Computed values

LC-ωPBE-D3(BJ)/SMD//B3LYP-D4 gives Al-N bond breaking by HCl(aq) in AlN modeled as an AlF2(H2O)-NHAl(OH)2(H2O) cluster (microsolvated by 3 additional H2O, c(preassociated etchant) = 1 mol/L, entering ligand first adds to the metal center) (remark: this method missed its lab check; the change with temperature is unreliable; the metal has fewer neighbors than in many solids, so may react far more easily than its film; the metal may hold too few waters; ωB97M-V's barriers on metals are below measured ones; forms with a further bridge, which can be much lower, were left out) a log10(k_Eyring/s⁻¹) per bond at 80 °C with 1 mol/L pre-associated etchant of 2.1.

ωB97M-V/C-PCM//B3LYP-D4 predicts that the aqueous cleavage of the Si-Br bond of Si(SiH3)3-Br (a cluster model of silicon after a halogen's etch) by F⁻ (no further explicit waters, etchant at 1 mol/L, direct path with no adduct) (remark: this method missed its lab check; the change with temperature is unreliable; rough, as its top isn't a saddle; with so few waters the barrier may be far off) has a log10 of the Eyring rate constant per bond (s⁻¹) at 80 °C and 1 M etchant of 9.2.